Computed values

crystal	space group	case	theory	remark	net magnetic moment μ [μB/atom]
hexagonal ZrCr6Ge6	P6/mmm, No. 191	(10-11) facet, 7.6 Å thin film	DFT-PBEsol	doubtful	0.14
MnFe6Ge6	P6/mmm	-	DFT (LDA)	-	0.89
ErPt	Pnma	-	TASK	-	1.42
PtSn2V2Se10	Cm	sheet, 1 layer	DFT (LDA)	not the ground state	0.12
cubic MnAuCuAl	F-43m, No. 216	-	DFT (LDA)	-	0.90
LaPtAs	-	(110) surface slab, thickness ≈ 7 Å, indices referred to the ordered cell, Eu substituted for the outermost La	hybrid DFT (HSE06)	-	0.93
tetragonal Rh5NiAl4	P4/mmm, No. 123	-	DFT (r2SCAN)	-	0.18
orthorhombic Co7Pt	Immm, No. 71	-	DFT (r2SCAN)	-	1.72
tetragonal Cs2VF2Br4	I4/mmm, No. 139	-	DFT-PBEsol	-	0.11
trigonal CrCdO6I	P312, No. 149	(11-20) facet, 10.2 Å thin film	hybrid DFT (HSE06)	not the ground state	0.22
monoclinic FeNb2S6	C2/m, No. 12	nanosheet, 1-layer	DFT (r2SCAN)	-	0.28
rhombohedral La2RuAlO6	R-3, No. 148	(11-20) facet, 5.5 Å thin film	DFT-PBEsol	-	0.30
Mg3Hf2TiN6	-	(100) surface slab, thickness ≈ 13 Å, indices referred to the ordered cell, Mn substituted for the outermost Mg	HISS	-	0.42
orthorhombic MnFeGe	Pmmn, No. 59	(010) facet, 3.8 Å thin film	DFT (r2SCAN)	-	2.18
monoclinic BaCoTe2O8	C2/m, No. 12	(100) facet, 12.7 Å thin film	DFT (r2SCAN)	-	0.25
V3Mn2Co	P4/mmm	(110) surface, 4.0 Å film	DFT-PBEsol	-	0.00
orthorhombic CoRu3Ni3	Imm2, No. 44	-	hybrid DFT (HSE06)	doubtful: the cell isn't fully relaxed	1.00
cubic Cs2TlMnCl6	Fm-3m, No. 225	(110) facet, 11.2 Å thin film	r2SCAN+rVV10	-	0.40
tetragonal ErTiSi	P4/nmm, No. 129	-	DFT (r2SCAN)	-	1.16
rhombohedral LiHoSe2	R-3m, No. 166	-	DFT-PBEsol	-	1.00
ReMoAu10	Imm2	-	DFT-PBEsol	-	0.12
orthorhombic Rh6NiAl5	Cmmm, No. 65	(010) facet, 18.8 Å thin film	hybrid DFT (HSE06)	-	0.15
rhombohedral YCo2Zn	R3m, No. 160	-	mBEEF	-	0.68
trigonal RbMnVCl6	P312, No. 149	(11-20) facet, 12.6 Å thin film	hybrid DFT (HSE06)	-	0.78